Computed values

r2SCAN with spin–orbit coupling gives tetragonal AlIn4AgSe8 (P-42m) a valence-band spin splitting of 0.00 meV, a conduction-band spin splitting Δc of 0.00 meV and a coefficient α of the linear-in-k spin splitting in the conduction band of 0.06 eV Å.
r2SCAN with spin–orbit coupling gives triclinic C16H30Si2 (P-1) a valence-band spin splitting of 0.00 meV, a valence-band linear Rashba/Dresselhaus spin-splitting coefficient of 0.00 eV Å, a conduction-band spin splitting Δc of 0.00 meV and a coefficient α of the linear-in-k spin splitting in the conduction band of 0.00 eV Å.
r2SCAN with spin–orbit coupling predicts that tetragonal C16H16BLiO20 (I-4) has a valence-band spin splitting of 0.00 meV and a conduction-band spin splitting Δc of 0.00 meV.
r2SCAN with spin–orbit coupling predicts that triclinic C12H14BrCuN2 (P-1) has a valence-band spin splitting of 0.00 meV, a valence-band linear Rashba/Dresselhaus spin-splitting coefficient of 0.00 eV Å, a conduction-band spin splitting Δc of 0.00 meV and a coefficient α of the linear-in-k spin splitting in the conduction band of 0.00 eV Å.
r2SCAN with spin–orbit coupling predicts that rhombohedral Cs8HBr4Cl3 (R-3m) has a valence-band spin splitting of 0.00 meV, a valence-band linear Rashba/Dresselhaus spin-splitting coefficient of 0.00 eV Å, a conduction-band spin splitting Δc of 0.00 meV and a coefficient α of the linear-in-k spin splitting in the conduction band of 0.00 eV Å.
r2SCAN with spin–orbit coupling gives orthorhombic C6H7BrN2O2 (Fdd2) a valence-band spin splitting of 0.00 meV and a conduction-band spin splitting Δc of 0.00 meV.
r2SCAN with spin–orbit coupling gives TeSO4 (Cc) a valence-band spin splitting of 0.00 meV and a conduction-band spin splitting Δc of 130 meV.
r2SCAN with spin–orbit coupling gives monoclinic Ag2AtF·H2O (P21) a valence-band spin splitting of 39 meV, a valence-band linear Rashba/Dresselhaus spin-splitting coefficient of 0.50 eV Å, a conduction-band spin splitting Δc of 4 meV and a coefficient α of the linear-in-k spin splitting in the conduction band of 0.29 eV Å.
r2SCAN with spin–orbit coupling gives trigonal Fr3LuP2O8 (P-3m1) a valence-band spin splitting of 0.00 meV, a valence-band linear Rashba/Dresselhaus spin-splitting coefficient of 0.00 eV Å, a conduction-band spin splitting Δc of 0.00 meV and a coefficient α of the linear-in-k spin splitting in the conduction band of 0.00 eV Å.
r2SCAN with spin–orbit coupling predicts that orthorhombic ZnLuRbO3 (Cmcm) has a valence-band spin splitting of 0.00 meV, a valence-band linear Rashba/Dresselhaus spin-splitting coefficient of 0.00 eV Å, a conduction-band spin splitting Δc of 0.00 meV and a coefficient α of the linear-in-k spin splitting in the conduction band of 0.00 eV Å.
r2SCAN with spin–orbit coupling gives triclinic SbH3SO4F6 (P-1) a valence-band spin splitting of 0.00 meV, a valence-band linear Rashba/Dresselhaus spin-splitting coefficient of 0.00 eV Å, a conduction-band spin splitting Δc of 0.00 meV and a coefficient α of the linear-in-k spin splitting in the conduction band of 0.00 eV Å.
r2SCAN with spin–orbit coupling gives monoclinic Mo4Bi2LiRbO16 (C2/c) a valence-band spin splitting of 0.00 meV, a valence-band linear Rashba/Dresselhaus spin-splitting coefficient of 0.00 eV Å, a conduction-band spin splitting Δc of 0.00 meV and a coefficient α of the linear-in-k spin splitting in the conduction band of 0.00 eV Å.
r2SCAN with spin–orbit coupling predicts that Bi2O2(SO3) (P1) has a valence-band spin splitting of 8 meV, a valence-band linear Rashba/Dresselhaus spin-splitting coefficient of 0.26 eV Å and a conduction-band spin splitting Δc of 510 meV.
r2SCAN with spin–orbit coupling gives monoclinic C15H17N3O2 (P21) a valence-band spin splitting of 0.00 meV and a conduction-band spin splitting Δc of 0.00 meV.
r2SCAN with spin–orbit coupling predicts that rhombohedral strontium orthoarsenate (R-3m) has a valence-band spin splitting of 0.00 meV, a valence-band linear Rashba/Dresselhaus spin-splitting coefficient of 0.00 eV Å, a conduction-band spin splitting Δc of 0.00 meV and a coefficient α of the linear-in-k spin splitting in the conduction band of 0.00 eV Å.
r2SCAN with spin–orbit coupling gives MgZn3O4 (Pmn21) a valence-band spin splitting of 0.00 meV and a conduction-band spin splitting Δc of 0.00 meV.
r2SCAN with spin–orbit coupling gives orthorhombic CuAcCe2N4 (Cmcm) a valence-band spin splitting of 0.00 meV, a valence-band linear Rashba/Dresselhaus spin-splitting coefficient of 0.00 eV Å, a conduction-band spin splitting Δc of 0.00 meV and a coefficient α of the linear-in-k spin splitting in the conduction band of 0.00 eV Å.
r2SCAN with spin–orbit coupling gives Y2CuP2O (C2/m) a valence-band spin splitting of 0.00 meV, a valence-band linear Rashba/Dresselhaus spin-splitting coefficient of 0.00 eV Å, a conduction-band spin splitting Δc of 0.00 meV and a coefficient α of the linear-in-k spin splitting in the conduction band of 0.00 eV Å.
r2SCAN with spin–orbit coupling predicts that cubic GaAgCs2F6 (Fm-3m) has a valence-band spin splitting of 0.00 meV, a valence-band linear Rashba/Dresselhaus spin-splitting coefficient of 0.00 eV Å, a conduction-band spin splitting Δc of 0.00 meV and a coefficient α of the linear-in-k spin splitting in the conduction band of 0.00 eV Å.
r2SCAN with spin–orbit coupling gives monoclinic Ba4O3F2 (C2/m) a valence-band spin splitting of 0.00 meV, a valence-band linear Rashba/Dresselhaus spin-splitting coefficient of 0.00 eV Å, a conduction-band spin splitting Δc of 0.00 meV and a coefficient α of the linear-in-k spin splitting in the conduction band of 0.00 eV Å.
r2SCAN with spin–orbit coupling gives monoclinic magnesium pyrovanadate (C2/c) a valence-band spin splitting of 0.00 meV, a valence-band linear Rashba/Dresselhaus spin-splitting coefficient of 0.00 eV Å, a conduction-band spin splitting Δc of 0.00 meV and a coefficient α of the linear-in-k spin splitting in the conduction band of 0.00 eV Å.
r2SCAN with spin–orbit coupling predicts that triclinic SbICl6 (P-1) has a valence-band spin splitting of 0.00 meV, a valence-band linear Rashba/Dresselhaus spin-splitting coefficient of 0.00 eV Å, a conduction-band spin splitting Δc of 0.00 meV and a coefficient α of the linear-in-k spin splitting in the conduction band of 0.00 eV Å.
r2SCAN with spin–orbit coupling gives β-mercury peroxide a valence-band spin splitting of 0.00 meV, a valence-band linear Rashba/Dresselhaus spin-splitting coefficient of 0.00 eV Å, a conduction-band spin splitting Δc of 0.00 meV and a coefficient α of the linear-in-k spin splitting in the conduction band of 0.00 eV Å.
r2SCAN with spin–orbit coupling gives orthorhombic InScMgSe3 (Cmcm) a valence-band spin splitting of 0.00 meV, a valence-band linear Rashba/Dresselhaus spin-splitting coefficient of 0.00 eV Å, a conduction-band spin splitting Δc of 0.00 meV and a coefficient α of the linear-in-k spin splitting in the conduction band of 0.00 eV Å.